Computed values

Formula & Space group & System & Theory & Workfunction [eV] & measured \\
\hline
La5Sn3 & I4/mcm & (100) face, terminated by La over Sn & r2SCAN meta-GGA & 3.27 & - \\
Y3MgAgAu2Ga2 & Amm2 & (011) surface, ending in Mg over Au & r2SCAN meta-GGA & 3.86 & - \\
AlB2-type chromium diboride & - & (0001) face, terminated by half a layer of Cr over 2 B & r2SCAN meta-GGA & 3.75 & CrB2 (P6/mmm): work function 3.36 eV (probably effective work function, thermionic emission) \\
TbIrSi3 & I4mm & (101) surface, ending in Si over Si and Ir & r2SCAN meta-GGA & 4.78 & - \\